Computed values

Mo3Al [#223], vacancy-mediated Si diffusion, starting from Si on Mo's site and a vacancy of Mo, whose lowest pair has Si moved to Al's site, rich limits set by the pure elements or spontaneous vacancies, ignoring other compounds; optB86b-vdW on r2SCAN geometries (remark: the same calculation in r2SCAN missed its lab check; an upper bound; diffusion in real samples may be far faster); Mo-rich activation energy for diffusion via equilibrium vacancies 4.74 eV; Al-rich activation energy for diffusion via equilibrium vacancies 4.44 eV
the gas-phase abstraction Rh(cod)Cp + F → Rh(cyclo[CH2CH2CHCHCH2CHCHCH])Cp + HF, cod: 1,5-cyclooctadiene; transition-state theory with Eckart tunneling on r2SCAN-D4//ωB97X-D3(BJ) (remark: not checked against measurements; in ωB97M-V at 300 °C it's limited by collisions, so only an upper bound; overstated, as the saddle lies below the reactants); log10 k_HPL at 100 °C (k in cm³/molecule/s) -9.3; log10 k_HPL at 200 °C (k in cm³/molecule/s) -9.2; log10 k_HPL at 300 °C (k in cm³/molecule/s) -9.2; log10 k_HPL at 400 °C (k in cm³/molecule/s) -9.2
gaseous ZnEt(OH), name: ethyl(hydroxo)zinc; binary-encounter-Bethe (BEB) theory on G0W0 levels//ωB97X-D3(BJ) (remark: not checked against measurements); electron-impact total ionization cross section (TICS) at 100 eV 10.9 Å²; electron-impact total ionization cross section (TICS) at 200 eV 9.32 Å²; electron-impact total ionization cross section (TICS) at 500 eV 5.97 Å²; electron-impact total ionization cross section (TICS) at 1000 eV 3.79 Å²
Si substituting for Cu at the Σ5 (310)[001] symmetric tilt grain boundary in fcc Cu, one Si atom per 0.20 nm² of boundary, pulled along its normal at 0 K with the lateral lattice held, 40-site bicrystal 3.6 Å across at its narrowest with boundaries 12 Å apart, strain counted from the clean bicrystal's length, tension positive; r2SCAN meta-GGA (remark: not fully relaxed); normal component of stress at 13.5% extension 10.5 GPa; normal component of stress at 15% extension 10.4 GPa
Zr–N bond breaking by acid (H3O⁺) hydrolysis at an oxidized zirconium nitride surface in water (cluster model: ZrF3-NHZr(OH)3), 3 further explicit waters, etchant at 1 mol/L, hydrolysis; ωB97M-V/C-PCM//B3LYP-D4 (remark: this method missed its lab check; includes the metal's uptake of water; the metal may hold too few waters; forms with a further bridge, which can be much lower, were left out); reactant-complex free energy at 25 °C, referenced to the free reactants -232.4 kJ/mol; ΔGTS (relative to separated reactants, Zr-N breaking, H transfer, T = 25 °C) -156.2 kJ/mol
2H-tungsten(IV) sulfide [#194], H_i, net spin 0 μB at charge +1 and 1 μB at charge 0, in a metastable form at charge +1; HISS (remark: one vibration describes it poorly; such values missed their lab check); Huang–Rhys factor S for relaxation in charge state +1 from the geometry of charge state 0 13; effective mode energy in charge state +1, one-dimensional +1/0 configuration coordinate 62 meV; effective mode energy in charge state 0, one-dimensional +1/0 configuration coordinate 60 meV
rutile germanium(IV) oxide [#136], Ir_Ge, charge +1, spin 1, about D2h symmetry, nucleus: O with 2 Ge at 1.89 to 1.95 Å and 1 Ir at 1.93 Å, 1.93 Å from the atom with the most spin, mean of 4 alike; HSE06 hybrid DFT; isotropic ¹⁷O HFCC -6.90 MHz; anisotropic ¹⁷O hyperfine coupling constant b (A∥ = a + 2b) -11.7 MHz; e²qQ/h for ¹⁷O 6.00 MHz; η 0.32; integrated spin magnetization in the atom's Voronoi volume 0.129 electrons; integrated s spin density inside the atomic PAW sphere 0.002 electrons
indium-doped Ga2O3 in the α (R-3c) phase (In on 3.12% of Ga sites, 1.3×10²¹ In atoms per cm³), periodic array of neutral dopants, at the undoped r2SCAN lattice, no spin-orbit coupling; HSE06 on r2SCAN geometries (remark: not checked against measurements); dopant-induced VB edge shift (host-core reference) -0.005 eV; unfolded spectral weight of the valence band maximum 98 %; VBM weight on In 1.8 %; CBM shift upon doping, with host-core alignment 0.004 eV; unfolded spectral weight of the conduction band minimum 100 %; projection of the CBM state onto In 2.5 %
α-cristobalite SiO2(101) surface with 4.9 single silanol groups per nm², band of the rock of CH3 bonded to Si (mixed with the antisymmetric Si-C stretch of CH3 bonded to Si; the 2nd highest in wavenumber of 3 such; 2 modes per cell) at the reacting site before the step O-SiMe3* + BCl3 → O-BCl2* + SiMe3Cl (earlier: SiMe3(NMe2) binds at O-H and loses NMe2 as HNMe2), 1.6 nm² cell; rev-vdW-DF2 (remark: such values missed their lab check in r2SCAN+rVV10); intensity-weighted average harmonic wavenumber 748 cm⁻¹
amorphous ternary oxide containing indium and zinc in a mole ratio of 5 to 1, In atom (bonded to 6 O; 2.92 Å from the defect) at interstitial H (charge +1; as a hydroxyl; nearest metals In at 2.6 Å, In at 2.7 Å, In at 2.8 Å, In at 2.9 Å and In at 3.1 Å); HSE06 on r2SCAN geometries (remark: such values missed their lab check, which had only other elements; a learned potential made the glass); ¹¹⁵In NQCC (C_Q) -120 MHz
intermediate of the gas-phase ligand exchange Sc(N(CH3)2)3 + BH3 → ScH(N(CH3)2)2 + BH2N(CH3)2, singlet, with both the old and the new bonds; ωB97X-D3(BJ); r_Sc–N (bond cleaved in the reaction) 2.18 Å; Mayer bond order of the Sc–N bond broken in the reaction 0.44; r_B–H (bond cleaved in the reaction) 1.25 Å; Mayer bond order of the B–H bond broken in the reaction 0.78; Sc–H distance (bond formed in the reaction) 2.22 Å; Mayer bond order for the scandium–hydrogen bond established in the course of the reaction 0.18
amorphous Ga2O3, H atom (of a hydroxyl; nearest O at 1.003 and 1.61 Å; its O has Ga at 1.85 Å (which has 5 O), Ga at 2.01 Å (6 O)) at interstitial H (charge -1; as a hydroxyl; nearest metals Ga at 2.4 Å, Ga at 2.5 Å, Ga at 2.7 Å, Ga at 3.3 Å and Ga at 3.3 Å); r2SCAN meta-GGA (remark: such values missed their lab check, which had only other elements; a learned potential made the glass; metals trap two of the electrons; includes a lasting rearrangement of the glass); ²H quadrupole coupling constant C_Q 0.180 MHz; quadrupole asymmetry parameter η 0.13
amorphous Ga-Zn oxide (Ga:Zn = 5:1), O atom (bonded to 3 Ga; 3.64 Å from the defect) at an O vacancy (charge +2; the missing O was bonded to 3 Ga; nearest metals Ga at 1.9 Å, Ga at 2.6 Å, Ga at 2.8 Å, Ga at 3.0 Å and Ga at 3.0 Å); r2SCAN meta-GGA (remark: such values missed their lab check; a learned potential made the glass; includes a lasting rearrangement of the glass); C_Q (e²qQ/h) of ¹⁷O 5.92 MHz; quadrupole asymmetry parameter η 0.21
zircon-type hafnium(IV) silicate, F_O-V_O, charge 0, spin 1/2, about Cs symmetry, nucleus: O with 1 Si at 1.63 Å and 2 Hf at 2.12 to 2.25 Å, 3.03 Å from the atom with the most spin, mean of 2 alike; PBEsol on HSE06 geometries (remark: this charge is never the stable one); isotropic ¹⁷O HFCC -26.8 MHz; anisotropic ¹⁷O hyperfine coupling constant b (A∥ = a + 2b) -5.88 MHz; integrated spin magnetization in the atom's Voronoi volume 0.053 electrons
Si2N2O [Cmc21], Ge on Si's site, net spin 1 μB at charge -1 and 0 μB at charge -2; r2SCAN meta-GGA (remark: one charge is never the lowest (negative U); it has rearranged away from the named sites; the same atoms are lower as another defect); ΔQ (-1/-2) 10.41 amu^½ Å; maximum ionic displacement between the -1 and -2 charge states 1.14 Å
zinc-blende SiGe, P_Ge-Sb_Si, an ordered alloy, charge 0, atom: Sb with 3 Ge at 2.61 to 2.62 Å and 1 P at 3.24 Å, part of the defect; r2SCAN ΔSCF (remark: such values missed their lab check, which had only other elements; one k-point can split like atoms by about 0.3 eV); Sb 3d BE shift referenced to the antimony-on-silicon defect with charge +1 -1.04 eV; initial-state Sb 3d binding-energy shift with respect to the Sb_Si defect with charge +1 -1.06 eV; Sb 3d XPS shift due to final-state effects (referenced to antimony substituting for silicon in the +1 charge state) 0.02 eV
FeAl (iron monoaluminide) [#221], cleavage fracture on (111) planes, cut between atomic planes 0.82 Å apart, with Fe outermost on one side and Al on the other; r2SCAN+rVV10 on r2SCAN geometries (remark: not checked against measurements); relaxed cleavage energy (sum over both faces, 1×1 cell) 7.11 J/m²; unrelaxed work of separation (both surfaces combined) 7.40 J/m²; maximum traction under rigid separation (estimated at the r2SCAN peak-traction opening) 40.9 GPa
the reaction Si3H8* → SiH3SiHSiH3* + H* on Si-terminated IrSi(011) (axes b < a < c) precovered with 2.5 CH2CHCH2 per nm², 1.57 nm² cell; r2SCAN+rVV10//rev-vdW-DF2 (remark: the same calculation in rev-vdW-DF2 missed its lab check on clean surfaces' barriers; the layer rearranges into a higher form than its reference, and a lower one may exist; it binds differently on the clean surface; the clean surface's value is doubtful); change in apparent activation energy relative to the clean surface, both measured from the gas phase 1.07 eV
cubic boron nitride, V_N-H_i, charge 0, C3v symmetry; HSE06 at r2SCAN's lattice; length of the defect's H-B bond 1.109 Å
ZnO (zinc monoxide), Au_Zn, net spin 1 μB at charge 0 and 0 μB at charge -1; HISS + one-dimensional multiphonon theory with HSE06 coupling (remark: such values missed their lab check badly, and real capture can be far faster); direct nonradiative multiphonon electron capture cross section at room temperature, initial charge state 0 1.3e-14 cm²
CdSe [F-43m], in tension along [111], other stresses relaxed; r2SCAN meta-GGA; elastic modulus E in the small-strain limit 59 GPa
Mo2C (molybdenum hemicarbide) [#60], Hf dissolved, rich limits set by the pure elements or spontaneous vacancies, ignoring other compounds; optB86b-vdW on r2SCAN geometries (remark: the same calculation in r2SCAN missed its lab check); Mo-rich equilibrium activation enthalpy of diffusion via V_Mo, with its most stable site as the zero of energy 5.35 eV; activation energy for Mo-vacancy-mediated diffusion at equilibrium under C-rich conditions, referenced to the most stable site 5.07 eV
a single Cu adatom at an A step (with a square microfacet) of Re(0001); DFT (PBEsol) (remark: the same calculation in r2SCAN+rVV10 missed its lab check on barriers); upper-terrace diffusion barrier (hopping) 0.185 eV; edge-diffusion activation barrier at the lower step edge (hop mechanism) 0.653 eV; Ea for step descent by hopping (initial state at the upper step edge) 0.390 eV; Ehrlich–Schwöbel barrier via hopping (saddle-point energy at the step minus that on the terrace) 0.276 eV; exchange barrier for interlayer transport down the step, measured from the upper-edge site 0.853 eV; Ehrlich-Schwoebel (ES) barrier, exchange mechanism, as descent saddle minus terrace saddle 0.739 eV
HfO2 (hafnium(IV) oxide) [#29], Ta_Hf-Zr_Hf, charge 0, spin 1/2, about C1 symmetry, nucleus: Hf with 7 O at 2.04 to 2.24 Å, 3.5 Å from the atom with the most spin; PBEsol on HSE06 geometries (remark: the electron may be partly the host's own); integrated spin magnetization in the atom's Voronoi volume 0.005 electrons
a 2-atom Ir cluster on bare C54-TiSi2(001), lowest form found, including any reaction with the surface; RPBE (remark: the same calculation in r2SCAN+rVV10 missed its lab check; may include a change of the surface itself; it reacts with the surface, and a lower structure may well be missing; the thin slab distorts; the surface is metastable, as it has a lower form); cluster binding energy per atom vs. separated adatoms on the surface (positive = bound) -0.12 eV
NH2- and H-covered GaN(10-10), each outermost Ga bearing one NH2 and each outermost N one H, reaction NH2* + N2H4 → NHNH2* + NH3 (surface group's replacement), 0.99 nm² cell; transition-state theory on ωB97M-V//r2SCAN+rVV10 (remark: not checked against measurements; a lower path may exist); log10 k (s⁻¹) for barrier crossing from the adsorbed state, 300 °C -3.7; log10 k (s⁻¹) for barrier crossing from the adsorbed state, 400 °C -1.3
atomic iodine adsorbed as a layer on Al/Ru-terminated RuAl(110), 1.01 nm² cell; rev-vdW-DF2 (remark: not checked against measurements); mean reaction energy per adsorbate for forming the adlayer from I2(g), at 1.0 nm⁻² -2.14 eV; mean reaction energy per adsorbate for forming the adlayer from I2(g), at 2.0 nm⁻² -2.22 eV; mean reaction energy per adsorbate for forming the adlayer from I2(g), at 3.0 nm⁻² -2.19 eV; mean reaction energy per adsorbate for forming the adlayer from I2(g), at 3.9 nm⁻² -2.19 eV; mean reaction energy per adsorbate for forming the adlayer from I2(g), at 4.9 nm⁻² -2.07 eV; mean reaction energy per adsorbate for forming the adlayer from I2(g), at 5.9 nm⁻² -1.97 eV
gaseous SiCl3(OPh), name: trichloro(phenoxy)silane; binary-encounter-Bethe (BEB) theory on G0W0 levels//ωB97X-D3(BJ) (remark: this method missed its lab check); peak electron-impact TICS 27.2 Å²
C_i near the interface of nitrided SiO2 with polar-face 4H-SiC, 0.6 Å into the amorphous SiO2 from interface 2, the C face, (000-1), of 4H-SiC against nitrided SiO2, bonded to 1 C + 3 Si at charge +2, bonded to 1 C + 2 Si at charge -4; HSE06 hybrid DFT (remark: one site in one model; a metastable level; its depth differs with its charge; this method missed its lab check); ε(+2/+1) − E_VBM, 4H-SiC 0.48 eV; energy of the 4H-SiC CBM above the +2/+1 transition level 2.65 eV; E(+2/+1) − EV, with EV of amorphous SiO2 2.76 eV; (+2/+1) charge transition level below the CBM of amorphous SiO2 4.72 eV
one S atom on suspended monolayer hexagonal BN with a 21.8° tilt boundary composed of pentagon and heptagon rings that has B–B bonds, the relaxed defect's two sides differ, and one is called the upper; HSE06-D3(BJ) on r2SCAN+rVV10 geometries (remark: barely checked against measurements; a lower site may be missing); Eb (most stable site, vs. free atom, positive when bound) 3.49 eV; ΔE_trap at the deepest site (relative to a pristine-sheet adatom, negative if trapped) -2.71 eV
surface reaction (CH3)3CNH2_ads → CH3C(CH2)(CH3)NH2_ads + H_ads on Mo(110) with 10.7 × 10¹⁴ cm⁻² of preadsorbed F, 1.12 nm² cell; harmonic transition-state theory on optB88-vdW//rev-vdW-DF2 (remark: the same calculation in rev-vdW-DF2 missed its lab check on clean surfaces' barriers; the layer has a lower arrangement that the search missed; the layer rearranges into a higher form than its reference, and a lower one may exist; any barrier to entering the layer is left out; may be too fast, as any rise to the separated fragments isn't counted); log₁₀ of the reaction probability per gas-surface collision at 300 °C, without blocking by the layer -0.1
a Ga vacancy with added H near the interface of Si3N4 on the polar faces of Al0.25Ga0.75N, 3.2 Å into the Al0.25Ga0.75N from interface 1, the metal face, (0001), of Al0.25Ga0.75N against Si3N4; HSE06 hybrid DFT (remark: one site in one model; a broken-symmetry spin state; this method missed its lab check); +1/0 CTL relative to the Al0.25Ga0.75N VBM 0.84 eV